{"formula": "H/Si(100)-(2×1) (1 H per dimer atom) + HCl (1.7 nm⁻²)", "case": "recoil ejection of Cl from the surface, outward normal impulse on an outermost chlorine atom bound to 1 surface silicon atom, 1.18 nm² simulation cell at 0 K", "xc": "r2SCAN molecular dynamics", "remark": "not checked against measurements", "estimated asymptotic outward kinetic energy of Cl for an initial recoil energy of 4.899 eV [eV]": 0.11, "estimated asymptotic outward kinetic energy of Cl for an initial recoil energy of 6.04 eV [eV]": 1.49}
{"formula": "antipolar orthorhombic Pbca Hf0.5Zr0.5O2", "case": "Hf16Zr16O64 SQS supercell, one configuration, matched to the polar phase's (111) plane at +1% biaxial strain, own lowest-energy orientation", "xc": "HSE06 on r2SCAN+rVV10 geometries", "remark": "not checked against measurements", "energy of the highest filled state with respect to the polar Pca2_1 film's, with the anions as the alignment reference [eV]": -0.10, "conduction band minimum relative to that of the polar Pca21 film (aligned at the anions) [eV]": -0.20}
{"formula": "bare amorphous InGaZnO4", "case": "surface O atom (bonded to Ga and In, and to Cl of the adsorbate; 0.1 Å above the adsorbate-free surface's top heavy atom) beside reacted ClF3 (split into ClF2 (on In and O) and F (on Zn)), coverage 0.86 per nm²", "xc": "r2SCAN ΔSCF on r2SCAN+rVV10 geometries", "remark": "its lab check passed, but had no case like this; one small patch, and a learned potential made the glass; other products may be lower", "O 1s BE shift from the substrate line (initial-state part only) [eV]": 3.22}
{"formula": "one Re atom on free-standing monolayer 1H-MoS2 with two neighbouring S vacancies in the upper face", "xc": "RPBE on r2SCAN+rVV10 geometries", "remark": "the same calculation in r2SCAN+rVV10 missed its lab check; a lower state that displaces an atom of the sheet isn't counted", "energy of the lowest-energy site referenced to the adatom on the pristine sheet [eV]": -3.17}